Calculated properties

Calculations on monoclinic SrMgYWO6 (No. 8) with MACE-MPA-0 (machine-learned potential) yield a bulk modulus of 128 GPa.
With MACE-MPA-0 (machine-learned potential), we obtain for tetragonal Sn5Ge4Si (No. 82) a bulk modulus of 56 GPa.
Calculations on BaCaCu (P4/nmm) with PET-OMAD-S (machine-learned potential) yield a bulk modulus of 21 GPa.
With DFT-PBEsol, we obtain for Sr2Ca2MgCdAs2Sb2 (Cm) a bulk modulus of 41 GPa.
With SOGGA, we obtain for tetragonal Zr2AgGa (No. 123) a bulk modulus of 121 GPa.
Calculations on LiMgInO3 (Imm2) with DFT-PBEsol yield a bulk modulus of 133 GPa.
Calculations on tetragonal Li7O2Cl3 (No. 139) with DFT-PBEsol yield a bulk modulus of 48 GPa.
Calculations on rhombohedral In7PAs5Sb (No. 160) with PET-OMat-S (machine-learned potential) yield a bulk modulus of 47 GPa.
With PET-MAD-S 1.6 (machine-learned potential), we obtain for rhombohedral Li2MgHgF6 (No. 146) a bulk modulus of 60 GPa.
With DFT-PBEsol, we obtain for cubic TaMn (No. 221) a bulk modulus of 261 GPa.
Calculations on rhombohedral V2WTi2 (No. 166) with SevenNet-l3i5 (machine-learned potential) yield a bulk modulus of 173 GPa.
With PET-OMat-S (machine-learned potential), we obtain for monoclinic Mg2Si2P3Sb (No. 5) a bulk modulus of 62 GPa.
Calculations on In2Al3As5 (Imm2) with DFT-PBEsol yield a bulk modulus of 65 GPa.
Calculations on InZnF3 (Pm-3m) with DFT-PBEsol yield a bulk modulus of 85 GPa.
With DFT-PBEsol, we obtain for Ca2AgY (P4mm) a bulk modulus of 31 GPa.
Calculations on TiIr4Al3 (I4/mmm) with DFT (r2SCAN) yield a bulk modulus of 249 GPa.